Formula	Case	Theory	Remark	Result
low-density a-InGaZnO4 containing one V_O, ρ = 4.75 g cm⁻³	168-atom sample no. 2	HSE06 + transition-state theory with r²SCAN prefactors	a learned potential made the glass; not checked against measurements; the highest saddle's energy is only estimated	activation energy of the defect's diffusivity (charge +2, 100 to 400 °C) 1.76 eV; log10 of the diffusivity's Arrhenius prefactor in cm²/s (charge +2, 100 to 400 °C) -0.8
fragmentation pathway [PH2I]⁺ → PHI + [H]⁺ (gas phase)	-	ωB97M-V//ωB97X-D3(BJ)	not checked against measurements	dissociation energy at 0 K 7.47 eV